Computed values

K4CrBr6 in C2/c, monoclinic / r2SCAN+U+rVV10 / heat of formation: -1.70 eV/atom
Mn2Fe3 in P4/mmm, tetragonal / r2SCAN meta-GGA / imaginary dielectric function ε2 (interband only) at 0.5 eV: 111 / imaginary dielectric function ε2 (interband only) at 0.75 eV: 75 / imaginary dielectric function ε2 (interband only) at 1 eV: 46 / imaginary dielectric function ε2 (interband only) at 1.25 eV: 40 / imaginary dielectric function ε2 (interband only) at 1.5 eV: 33 / imaginary dielectric function ε2 (interband only) at 2 eV: 28
AlVW2O8 in P2/c, monoclinic / HSE06 hybrid DFT / maximum magnitude of the atomic-sphere moment μ(V): 1.58 μB / maximum magnitude of the atomic-sphere moment μ(W): 0.37 μB
Ba2AgOsO6 in I4/m, tetragonal / r2SCAN shifted to the HSE06 gap / long-wavelength limit of the optical refractive index n∞: 2.81 / high-frequency dielectric constant: 7.91 / n(589 nm): 3.12 / zero-frequency electronic birefringence Δn(0): 0.211 / birefringence at a wavelength of 589 nm: 1.176 / direct-transition absorption onset at α = 1 × 10⁴ cm⁻¹: 1.24 eV
Cs3Mg2CdCl9 in P-3m1, trigonal / r2SCAN+rVV10 / EFG Vzz (Mg): 0.023 ×10²¹ V/m² / Mg quadrupolar asymmetry parameter ηQ: 0.00 / magnitude of e²qQ/h at the Mg site: 0.110 MHz / position of the highest-frequency peak in the magnesium NQR spectrum: 0.033 MHz / EFG Vzz (Cd): -0.33 ×10²¹ V/m² / Cd quadrupolar asymmetry parameter ηQ: 0.00
Ca3AgSn12 in P4/mmm / r2SCAN meta-GGA / bandwidth of hyperbolic dispersion: 0.00 eV / mean interband ε″ (800–2500 nm): 103
Y4CuAg3 in P4/mmm, tetragonal / r2SCAN meta-GGA / g(EF): 0.55 per eV per atom
Pd7Pt2 in P-31m, trigonal / r2SCAN meta-GGA / ωp: 6.26 eV / rms band velocity at the Fermi level: 3.81 ×10⁵ m/s / resistivity–mean free path product (ρλ): 6.16 ×10⁻¹⁶ Ω m² / min. plasma freq.: 6.21 eV / largest principal value of ωp: 6.28 eV / ρ0λ along the best axis: 6.16 ×10⁻¹⁶ Ω m²
Sc2ZrZn9 in R-3m, rhombohedral / r2SCAN meta-GGA / volume dependence of the magnetic moment, ∂ln m/∂ln V: 1.04 / bulk modulus (K): 101 GPa
La4CBi2 in I4/mmm, tetragonal / r2SCAN+rVV10 / C11: 114 GPa / C12: 20.9 GPa / C13: 29.6 GPa / C33: 119 GPa / C44: 10.1 GPa / C66: 29.2 GPa
Ca2Ga2Se2S3 in P-3m1 / r2SCAN+rVV10 / mean atomic volume: 24.0 Å3/atom
Ni6SiS2 in I4mm, tetragonal / r2SCAN meta-GGA / g(EF): 0.48 per eV per atom